Simulation summary

reaction Rh(C2H4)2(acac)(g) + 43/2 O3(g) → Rh(s) + 7 CO2(g) + 2 CO(g) + 43/2 O2(g) + 15/2 H2O(g), acac: acetylacetonate by CCSD(T) with measured sublimation enthalpies => reaction enthalpy at 298 K -79.32 eV
gaseous CBrI2, name: bromodiiodomethyl radical by B2GP-PLYP-D3(BJ)//ωB97X-D3(BJ) (remark: not checked against measurements) => vertical ionization energy 7.52 eV, vertical electron affinity 1.16 eV, adiabatic electron affinity 2.34 eV, anion vertical detachment energy 3.10 eV
gaseous V(OH)2⁺, triplet, cation of: dihydroxovanadium by ωB97X-D3(BJ) => V-O distance (center to ligand) 1.713 Å, O-V-O angle 179 degrees
elementary step CH3F* → CH3* + F* at the Al/Rh-terminated (110) surface of RhAl by RPBE//rev-vdW-DF2 (remark: the reactant is unbound in this method, so this means little) => activation barrier from the adsorbed reactant 0.82 eV
a 3-atom In cluster on Al(111), unreacted with the surface by DFT (PBEsol) (remark: the same calculation in r2SCAN+rVV10 missed its lab check) => energy of the heaped or upright form less the flat-lying form 0.84 eV
gaseous Rh(iPr-amd)(CO), name: carbonyl(N,N'-diisopropylacetamidinato)rhodium by ωB97M-V without VV10//ωB97X-D3(BJ) => dipole moment 3.52 D
amorphous Si3N4 with 4.3 NH2 and 4.3 NH per nm², Mo(CO)6 adsorbed on a full inhibitor layer of butylamine (bound by BuNH2 → C4H11N*; 1.7 per nm²), less one molecule per cell,, 1.16 nm² cell by HSE06-D3(BJ)//r²SCAN+rVV10 (remark: not checked against measurements; one patch of a glass that a learned potential made; the slab has a lower form) => molecular adsorption energy (negative if bound) -0.70 eV
cleavage of the Si–Cl bond in Si(OH)3-Cl by aqueous HF, 1 M etchant, 3 more waters treated explicitly, associative channel, distinct from the lowest-lying path found by ωB97M-V/C-PCM//B3LYP-D4 (remark: this method missed its lab check) => Gibbs energy barrier at 25 °C (largest rise from the reactants or any minimum reached first) 52.7 kJ/mol
gallium zinc oxide (amorphous, 5 Ga per 1 Zn), Ga atom (neighbours O at 1.82, 1.84, 1.85 and 1.88 Å; nearest metal Zn at 2.91 Å; 4.97 Å from the defect) at an O vacancy holding two H (charge +1; as one H on metal and a hydroxyl; the missing O was bonded to 3 Ga; nearest metals Ga at 1.8 Å, Ga at 1.9 Å, Ga at 2.3 Å, Zn at 2.8 Å and Ga at 3.0 Å) by HSE06 on r²SCAN geometries (remark: not checked against measurements; a learned potential made the glass; this method's Ga and In couplings were 30 to 70% too small in two measured radicals; the isotropic part lacks core polarization; this form is never the stable one in HSE06) => isotropic ⁶⁹Ga hyperfine coupling 88.0 MHz, principal ⁶⁹Ga hyperfine value (smallest in size) 86.0 MHz, principal ⁶⁹Ga hyperfine value (middle in size) 86.0 MHz, principal ⁶⁹Ga hyperfine value (largest in size) 94.0 MHz
amorphous HfO2 with 6.7 OH per nm², Cl atom (bonded to Si, and to Hf of the surface) of intact adsorbed SiMe3Cl, coverage 0.84 per nm² by r²SCAN on r²SCAN+rVV10 geometries (remark: one small patch, and a learned potential made the glass) => Bader charge of Cl (ground state) -0.78 e, Bader charge of Cl (with the core hole, counting its charge) -0.02 e, adsorbate's gain of Bader electrons with the core hole (which overstates the charge transfer) 0.09
Sr2ZrO4 (Ruddlesden-Popper), fully relaxed, space group P42/ncm, axes of the ideal Ruddlesden-Popper cell with a ≤ b by DFT (PBEsol) (remark: the same calculation in r2SCAN+rVV10 missed its lab check) => soft-mode frequency along a 136 cm-1, soft-mode frequency along b 136 cm-1, soft-mode frequency along c 168 cm-1, soft-mode share of the ionic permittivity along a 0.25, soft-mode share of the ionic permittivity along b 0.25, soft-mode share of the ionic permittivity along c 0.33
Cl occupying the oxygen site in amorphous 1:3:6 In-Ga-Zn oxide, at an O site originally bonded to In at 2.12 Å, Zn at 2.15 Å, In at 2.29 Å, In at 2.41 Å, Fermi level at the conduction band minimum, against ½Cl2 and ½O2 by HSE06 (relaxed in HSE06) (remark: a learned potential made the glass; not checked against measurements; one site in one model) => formation energy (charge -1) 0.40 eV